DFT results

crystal	method	remark	result	observed
film of hexagonal SrAg5 (0001) on stannite Ag2ZnSnS4 (103)	r2SCAN+rVV10	this method failed a lab check: work of separation	work of separation 1.46 J/m²	-
P4/nmm AgLaOS(001) on I41/a BaMoO4(001)	r2SCAN+rVV10	-	work of separation 0.73 J/m²; shortest distance across 2.32 Å; interface dipole 0.19 eV	-
film of orthorhombic Pd7Se4 (110) on rhombohedral MoS2 (0001)	r2SCAN+rVV10	this method failed a lab check: work of separation	work of separation 0.77 J/m²	-
film of tetragonal TeO2 (101) on trigonal CaSb2O6 (11-20)	r2SCAN+rVV10	-	work of separation 1.29 J/m²; shortest distance across 1.98 Å; interface dipole -0.59 eV	-
interface between Ni (001) and BaF2 (110)	r2SCAN+rVV10	this method failed a lab check: a work of adhesion's change between two substrates	work of separation 0.59 J/m²; work of adhesion (at most twice the metal's surface energy) 0.59 J/m²; contact angle 143 degrees	-
film of cubic InSb (110) on tetragonal AgAuF4 (110)	r2SCAN+rVV10	-	work of separation 1.19 J/m²; shortest distance across 2.04 Å; interface dipole -0.94 eV	-
film of trigonal CaMg2As2 (0001) on orthorhombic Y3TaO7 (110)	r2SCAN+rVV10	-	work of separation 1.17 J/m²; shortest distance across 2.00 Å; interface dipole 0.29 eV	-
Cu(111) on SiC(11−20) (4H structure)	r2SCAN+rVV10	this method failed its lab check	work of separation 2.67 J/m²; work of adhesion (at most twice the metal's surface energy) 2.67 J/m²; contact angle 64 degrees	Cu on SiC: work of adhesion = 0.036 J/m² (ceramic, 1408 K, liquid metal, hot-pressed SiC, sessile drop contact angle)
film of cubic Na2S (111) on rhombohedral Te4O9 (0001)	r2SCAN+rVV10	-	work of separation 0.61 J/m²; shortest distance across 2.32 Å; interface dipole -1.22 eV	-
film of cubic ZrRh3 (111) on hexagonal MoTe2 (0001)	r2SCAN+rVV10	this method failed a lab check: work of separation	work of separation 1.66 J/m²	-
film of D03 Fe3Al (100) on cubic LaTe (100)	r2SCAN+rVV10	-	work of separation 1.86 J/m²; shortest distance across 2.64 Å; contact potential 1.21 eV	-
film of perovskite KMgH3 (110) on cubic RuSi (110)	r2SCAN+rVV10	-	work of separation 1.67 J/m²; shortest distance across 1.54 Å; interface dipole -1.27 eV	-
film of wurtz-stannite Cu2ZnSiS4 (010) on tetragonal Zr3GeO8 (101)	r2SCAN+rVV10	-	work of separation 0.71 J/m²; shortest distance across 2.01 Å; interface dipole 1.11 eV	-
film of cubic BeSe (110) on cubic Gd2O3 (110)	r2SCAN+rVV10	-	work of separation 1.96 J/m²; shortest distance across 1.52 Å; interface dipole 3.06 eV	-
film of orthorhombic SrRuO3 (010) on D03 Fe3Al (100)	r2SCAN+rVV10	-	work of separation 4.62 J/m²; shortest distance across 1.84 Å; contact potential 0.90 eV	-
film of rhombohedral InSe (0001) on orthorhombic YAlO3 (110)	r2SCAN+rVV10	-	work of separation 0.33 J/m²; shortest distance across 3.04 Å; interface dipole -0.01 eV	-
film of tetragonal ZnGeAs2 (110) on cubic Si (110)	r2SCAN+rVV10	-	work of separation 2.55 J/m²; shortest distance across 2.33 Å; interface dipole -0.24 eV	-
film of cubic VN (100) on tetragonal SnO2 (110)	r2SCAN+rVV10	this method failed a lab check: work of separation	work of separation 1.62 J/m²	-
film of spinel Mg2GeO4 (110) on orthorhombic BaTiO3 (010)	r2SCAN+rVV10	-	work of separation 3.15 J/m²; shortest distance across 1.77 Å; interface dipole 1.29 eV	-
film of orthorhombic SrSn (111) on orthorhombic AuSn4 (010)	r2SCAN+rVV10	-	work of separation 1.04 J/m²; shortest distance across 2.74 Å; contact potential -0.89 eV	-
interface between Cu (111) and ZnF2 (110)	r2SCAN+rVV10	this method failed a lab check: a work of adhesion's change between two substrates	work of separation 0.70 J/m²; work of adhesion (at most twice the metal's surface energy) 0.70 J/m²; contact angle 128 degrees	-
film of tetragonal AgAlSe2 (101) on chalcopyrite MgGeAs2 (101), fit 2	r2SCAN+rVV10	-	work of separation 0.87 J/m²; shortest distance across 2.42 Å; interface dipole 0.76 eV	-
film of cubic antiperovskite Ca3PN (110) on rhombohedral TlSbTe2 (10-14)	r2SCAN+rVV10	-	work of separation 0.99 J/m²; shortest distance across 2.06 Å; interface dipole -1.76 eV	-
film of orthorhombic AlGaN2 (010) [wurtzite (10-10)] on cubic Sc2O3 (100)	r2SCAN+rVV10	-	work of separation 1.40 J/m²; shortest distance across 1.90 Å; interface dipole 1.56 eV	-
interface between Ni (111) and VC (001)	r2SCAN+rVV10	-	work of separation 3.40 J/m²; work of adhesion (at most twice the metal's surface energy) 3.40 J/m²; contact angle 68 degrees; spacing 1.72 Å	-
film of tetragonal InGaSb2 (100) [zincblende (110)] on mullite-type Bi2Al4O9 (010)	r2SCAN+rVV10	-	work of separation 0.27 J/m²; shortest distance across 2.25 Å; interface dipole 1.05 eV	-
film of TiSi2 (001) [Fddd] on trigonal CaMg2N2 (0001)	r2SCAN+rVV10	this method failed a lab check: work of separation	work of separation 1.28 J/m²	-
film of orthorhombic Y3TaO7 (010) on cubic MnS (100)	r2SCAN+rVV10	-	work of separation 0.84 J/m²; shortest distance across 1.90 Å; interface dipole 0.14 eV	-
interface between Al (111) and B-terminated ScB2 (0001)	r2SCAN+rVV10	-	work of separation 3.74 J/m²; work of adhesion (at most twice the metal's surface energy) 2.06 J/m²; contact angle 0 degrees; spacing 1.91 Å	-
film of tetragonal AlGaAs2 (112) [zincblende (110)] on spinel Mg2GeO4 (110)	r2SCAN+rVV10	-	work of separation 2.01 J/m²; shortest distance across 1.81 Å; interface dipole -0.42 eV	-
film of β-Zr2N2S (0001) on rhombohedral GeSb2Te4 (0001)	r2SCAN+rVV10	-	work of separation 0.35 J/m²; shortest distance across 3.11 Å; interface dipole 0.25 eV	-
Pmc21 AlGaN2(100) [wurtzite (11-20)] on I41/amd HfSiO4(110)	r2SCAN+rVV10	-	work of separation 1.28 J/m²; shortest distance across 1.79 Å; interface dipole -0.52 eV	-